First-principles data

We ran OFR2 on HfMnPdRh (F-43m) and found that its density of states within about 0.2 eV of the Fermi level is 0.719 states/eV per atom, its mean Fermi velocity is 4.276 10⁵ m/s, its spin polarisation near the Fermi level is -2.74 % and its largest spin moment on one atom is 3.930 μB.
We ran r2SCAN meta-GGA on Zr2Co2FeNi (C2/m) (lattice parameters set to Zr2Co2NiPd values) and found that its density of states within about 0.2 eV of the Fermi level is 0.886 states/eV per atom, its spin polarisation near the Fermi level is -20.47 % and its largest spin moment on one atom is 2.617 μB.
When TiMoGe (Pmm2) (lattice parameters set to TiNbGe values) is calculated with r2SCAN meta-GGA, the density of states within about 0.2 eV of the Fermi level is 0.506 states/eV per atom and the resistivity times mean free path, ρλ (mean over directions) is 25.12 10⁻¹⁶ Ω m².
We ran TM on LaCuSi (P63/mmc) and found that its density of states within about 0.2 eV of the Fermi level is 0.591 states/eV per atom.
When HfPdAgAl (F-43m) is calculated with HSE06 hybrid DFT, the density of states within about 0.2 eV of the Fermi level is 0.290 states/eV per atom and the mean Fermi velocity is 6.512 10⁵ m/s.
We ran HSE06 hybrid DFT on YCd2 (P6/mmm) and found that its density of states within about 0.2 eV of the Fermi level is 0.613 states/eV per atom and its mean Fermi velocity is 6.086 10⁵ m/s.
When CoNiB2 (Amm2) is calculated with r2SCAN meta-GGA, the density of states within about 0.2 eV of the Fermi level is 0.485 states/eV per atom, the mean Fermi velocity is 3.500 10⁵ m/s, the Drude plasma energy (mean over directions) is 4.989 eV and the resistivity times mean free path, ρλ (mean over directions) is 8.044 10⁻¹⁶ Ω m².
We ran HSE12 on Sc3GeSe2 (Immm) (+1.5% uniaxial strain parallel to [100]) and found that its density of states within about 0.2 eV of the Fermi level is 0.236 states/eV per atom, its energy relative to the unstrained cell is 1.809 meV/atom and its uniaxial stress, positive in tension is 1.917 GPa.
When AgCuAl (P-3m1) is calculated with HSE12, the density of states within about 0.2 eV of the Fermi level is 0.159 states/eV per atom.
We ran r2SCAN meta-GGA on LaPdInGa2 (I-4m2) and found that its density of states within about 0.2 eV of the Fermi level is 0.402 states/eV per atom.
We ran rev-vdW-DF2 on 1T-palladium diselenide and found that its density of states within about 0.2 eV of the Fermi level is 0.418 states/eV per atom and its mean Fermi velocity is 5.587 10⁵ m/s.
We ran AM05 on YSc3Ag4 (P4/mmm) and found that its density of states within about 0.2 eV of the Fermi level is 0.794 states/eV per atom.
We ran BEEF-vdW on Ca3Li2Al (P4/mmm) and found that its density of states within about 0.2 eV of the Fermi level is 0.771 states/eV per atom.
When ZnAgCu (P3m1) is calculated with rMS-RPBEl, the density of states within about 0.2 eV of the Fermi level is 0.264 states/eV per atom and the mean Fermi velocity is 11.18 10⁵ m/s.
When Sc2S (P63/mmc) is calculated with DFT (PBEsol), the density of states within about 0.2 eV of the Fermi level is 1.610 states/eV per atom, the Drude plasma energy (mean over directions) is 2.789 eV, the Drude plasma energy (in the basal plane) is 2.424 eV, the Drude plasma energy (along c) is 3.403 eV, the resistivity times mean free path, ρλ (mean over directions) is 12.12 10⁻¹⁶ Ω m² and the resistivity times mean free path, ρλ (in the basal plane) is 14.52 10⁻¹⁶ Ω m².
When B1 lanthanum monoselenide is calculated with AM05, the density of states within about 0.2 eV of the Fermi level is 0.601 states/eV per atom and the mean Fermi velocity is 6.904 10⁵ m/s.
We ran DFT-LDA on Hf2Mo2C3N (Pmmm) and found that its density of states within about 0.2 eV of the Fermi level is 0.340 states/eV per atom.
We ran DFT-LDA on VPtS3Te (P3m1) and found that its density of states within about 0.2 eV of the Fermi level is 0.467 states/eV per atom, its spin polarisation near the Fermi level is 59.67 % and its largest spin moment on one atom is 1.007 μB.
When Cu2PdZn4 (I4/mmm) is calculated with r2SCAN meta-GGA, the density of states within about 0.2 eV of the Fermi level is 0.240 states/eV per atom.
When CdV2Te4 (C2/m) is calculated with vdW-DF2, the density of states within about 0.2 eV of the Fermi level is 0.355 states/eV per atom, the spin polarisation near the Fermi level is 81.96 % and the largest spin moment on one atom is 2.029 μB.
We ran HSE06 hybrid DFT on Ta3CN2 (Amm2) and found that its density of states within about 0.2 eV of the Fermi level is 0.165 states/eV per atom.
When W4Nb3Mo (Cm) ((001) plane strained biaxially by +1.5%) is calculated with DFT-LDA, the density of states within about 0.2 eV of the Fermi level is 0.468 states/eV per atom, the energy relative to the unstrained cell is 9.352 meV/atom and the mean in-plane stress, positive in tension is 6.223 GPa.
When zinc selenide (Fm-3m) ((001) plane strained biaxially by +1%) is calculated with r2SCAN meta-GGA, the density of states within about 0.2 eV of the Fermi level is 0.278 states/eV per atom, the mean Fermi velocity is 4.095 10⁵ m/s, the energy relative to the unstrained cell is 1.492 meV/atom and the mean in-plane stress, positive in tension is 1.257 GPa.
When In4BN4Sb (R3m) (at 3 GPa) is calculated with HSE06 hybrid DFT (remark: doubtful), the density of states within about 0.2 eV of the Fermi level is 0.079 states/eV per atom.